Pm-3m K3OI(110) on Ibam Ba2ZnSb2(010) | r2SCAN+rVV10 | work of separation 0.47 J/m² | shortest interfacial contact distance 2.37 Å | interface dipole barrier -2.03 eV